Calculated properties

gas-phase ligand-exchange reaction SiH2(OCH3)2 + BH3 → SiH3OCH3 + BH2OCH3 by PBE0-D3(BJ)//ωB97X-D3(BJ) (remark: not checked against measurements) → enthalpy of activation at 298 K (singlet pathway, from separated reactants) -31.2 kJ mol⁻¹
homogeneous gas-phase protolytic reaction between In(CH3)3 and CH3CH2OH producing In(CH3CH2O)(CH3)2 and CH4 by ωB97M-V//ωB97X-D3(BJ) (remark: this method missed its lab check on activation energies) → enthalpy of activation at 298 K (singlet pathway, from separated reactants) 30.0 kJ mol⁻¹
homogeneous gas-phase protolytic reaction between Hf(CH3O)3(NH2) and NH3 producing Hf(CH3O)2(NH2)2 and CH3OH by PW6B95-D3(BJ)//ωB97X-D3(BJ) (remark: the same calculation in ωB97M-V missed its lab check on activation energies; the saddle lies below the separated products) → enthalpy of activation at 298 K (singlet pathway, from separated reactants) 31.3 kJ mol⁻¹
gas-phase ligand exchange Rh(Me-amd)(CO)2 + Si2H6 → RhH(CO)2 + CH3NC(CH3)N(CH3)SiH2SiH3, Me-amd: N,N'-dimethylacetamidinate by ωB97M-V//ωB97X-D3(BJ) (remark: not checked against measurements; the saddle lies below the separated products) → enthalpy of activation at 298 K (singlet pathway, from separated reactants) 37.3 kJ mol⁻¹
the gas-phase reaction Ru(acac)2(CO) + C6H5OH → RuH(OC6H5)(acac)2(CO), second reactant: a molecular model of a phenolic hydroxyl; surface modeled: an oxidised carbon mask, or a resist; acac: acetylacetonate by r2SCAN-D4//ωB97X-D3(BJ) (remark: not checked against measurements; the saddle lies below the product) → enthalpy of activation at 298 K (singlet pathway, from separated reactants) 79.4 kJ mol⁻¹
homogeneous gas-phase protolytic reaction between GeHI3 and HI producing GeI4 and H2 by r2SCAN-D4//ωB97X-D3(BJ) (remark: the same calculation in ωB97M-V missed its lab check on activation energies) → enthalpy of activation at 298 K (singlet pathway, from separated reactants) 153.5 kJ mol⁻¹
gas-phase ligand-exchange reaction AlH(CH3)Cl + SiH4 → AlH2Cl + SiH3CH3 by PW6B95-D3(BJ)//ωB97X-D3(BJ) (remark: not checked against measurements) → enthalpy of activation at 298 K (singlet pathway, from separated reactants) 90.4 kJ mol⁻¹
the gas-phase protolysis MoO2Cl2 + HBr → MoO2BrCl + HCl by CCSD(T)//ωB97X-D3(BJ) (remark: the same calculation in ωB97M-V missed its lab check on activation energies; its basis overbinds saddles with such heavy atoms, so the barrier is probably too low) → enthalpy of activation at 298 K (singlet pathway, from separated reactants) 45.3 kJ mol⁻¹
gas-phase reaction Hf(N(CH3)2)4 + H2O2 → Hf(N(CH3)2)3(OOH) + HN(CH3)2 by PBE0-D3(BJ)//ωB97X-D3(BJ) (remark: the same calculation in ωB97M-V missed its lab check on activation energies; part of the path wasn't followed, so the barrier may be higher) → enthalpy of activation at 298 K (singlet pathway, from separated reactants) -56.4 kJ mol⁻¹
gas-phase protolysis NbH3Cp2 + HCOOH → NbH3(HCOO)Cp + CpH by PW6B95-D3(BJ)//ωB97X-D3(BJ) (remark: the same calculation in ωB97M-V missed its lab check on activation energies; part of the path wasn't followed, so the barrier may be higher) → enthalpy of activation at 298 K (singlet pathway, from separated reactants) 161.8 kJ mol⁻¹
gas-phase reaction between SnCl4 and GeH3 yielding SnCl3 and GeH3Cl by abstraction by ωB97M-V//ωB97X-D3(BJ) (remark: this method missed its lab check on activation energies) → enthalpy of activation at 298 K (doublet pathway, from separated reactants) 16.8 kJ mol⁻¹
protonolysis channel of the gas-phase RhF6 + (CH3)3CNH2 reaction leading to Rh((CH3)3CNH)F5 + HF by PW6B95-D3(BJ)//ωB97X-D3(BJ) (remark: the same calculation in ωB97M-V missed its lab check on activation energies) → enthalpy of activation at 298 K relative to the separated reactants on the quartet path -87.0 kJ mol⁻¹